{"compound": "BaPd₂Ga", "space_group": "P6₃/mmc", "system": "(112̄0)-oriented surface, 8.8 Å film", "method": "r2SCAN+SOC", "electronic DOS in a window of about ±0.2 eV centered on the Fermi energy [states/eV per atom]": 0.505}
{"compound": "Hf₂ZrN₂", "space_group": "R3m", "method": "DFT-r2SCAN", "electronic DOS in a window of about ±0.2 eV centered on the Fermi energy [states/eV per atom]": 0.612}
{"compound": "PdNiF₂", "space_group": "R3̄m", "system": "(112̄0)-oriented surface, 5.7 Å film", "method": "BLYP", "electronic DOS in a window of about ±0.2 eV centered on the Fermi energy [states/eV per atom]": 1.006, "spin polarization near the Fermi level [%]": -34.93, "max. atomic spin moment ms [μ_B]": 1.540}
{"compound": "V₅Se₂S₂", "space_group": "C2/m", "system": "(001)-oriented surface, 12.9 Å film", "method": "DFT-PBEsol", "electronic DOS in a window of about ±0.2 eV centered on the Fermi energy [states/eV per atom]": 0.923}
{"compound": "Pd₇Au₃", "space_group": "C2/m", "system": "(110)-oriented surface, 7.6 Å film", "method": "v2-sregTM", "electronic DOS in a window of about ±0.2 eV centered on the Fermi energy [states/eV per atom]": 1.447}
{"compound": "VNi₂Al₃", "space_group": "P4/mmm", "system": "(110)-oriented surface, 7.8 Å film", "method": "rMS-RPBEl", "electronic DOS in a window of about ±0.2 eV centered on the Fermi energy [states/eV per atom]": 0.619}
{"compound": "ZrTa₂Si₂", "space_group": "P4/mbm", "system": "(101)-oriented surface, 9.3 Å film", "method": "DFT-r2SCAN", "electronic DOS in a window of about ±0.2 eV centered on the Fermi energy [states/eV per atom]": 0.553}
{"compound": "TaCo₈", "space_group": "I4/mmm", "system": "(110)-oriented surface, 10.6 Å film", "method": "DFT (LDA)", "electronic DOS in a window of about ±0.2 eV centered on the Fermi energy [states/eV per atom]": 1.340, "spin polarization near the Fermi level [%]": -68.15, "max. atomic spin moment ms [μ_B]": 1.503}
{"compound": "Zr4Al", "space_group": "I4/m", "system": "(110) surface, 9.9 Å film", "method": "vdW-DF3-opt1", "electronic DOS in a window of about ±0.2 eV centered on the Fermi energy [states/eV per atom]": 1.381}
{"compound": "Sc₃Co₂Si₄", "space_group": "C2/m", "method": "DFT-HSE06", "electronic DOS in a window of about ±0.2 eV centered on the Fermi energy [states/eV per atom]": 0.368}
{"compound": "NbRhAl2", "space_group": "P4/mmm", "system": "(110) surface, 6.2 Å film", "method": "DFT-PBEsol", "electronic DOS in a window of about ±0.2 eV centered on the Fermi energy [states/eV per atom]": 0.822}
{"compound": "Ni₅Cu", "space_group": "P4/mmm", "method": "r2SCAN+rVV10", "electronic DOS in a window of about ±0.2 eV centered on the Fermi energy [states/eV per atom]": 1.135, "spin polarization near the Fermi level [%]": -72.42, "max. atomic spin moment ms [μ_B]": 0.785}